1. bixbyite Y2O3, aluminum–silicon complex (AlY–SiY), defect charge 0, S = 1/2, Y positions (6 × O, d_avg = 2.28 Å) and (6 × O, d_avg = 2.28 Å), ~C1 point symmetry: PBEsol on HSE06 geometries (remark: this charge is never the stable one) total aluminum spin population 0.00 electrons, total oxygen spin population 0.39 electrons, total silicon spin population 0.01 electrons, total yttrium spin population 0.60 electrons
2. α-Al2O3 in R-3c, Re on Al's site, charge -1, spin 1/2, about C1 symmetry: hybrid DFT (HSE06) total aluminum spin population 0.02 electrons, total oxygen spin population 0.20 electrons, total rhenium spin population 0.78 electrons
3. tetragonal GeO2, aluminum–gallium complex (AlGe–GaGe), q = -1, S = 1/2, approximate Cs symmetry: DD-PBE0 on HSE06 geometries total aluminum spin population -0.01 electrons, total gallium spin population -0.01 electrons, total germanium spin population -0.01 electrons, total oxygen spin population 1.03 electrons
4. w-AlN, boron–beryllium complex (BAl–BeAl), q = 0, S = 1/2, approximately C1 symmetry: DD-PBE0 on HSE06 geometries total aluminum spin population 0.01 electrons, total boron spin population -0.01 electrons, total beryllium spin population 0.01 electrons, total nitrogen spin population 0.99 electrons